Crystal & Symmetry & Theory & Volume [A^3/atom] \\
\hline
NbSi$_7$C$_8$ & P3m1, #156 & GFN1-xTB (tight binding) & 11.6 \\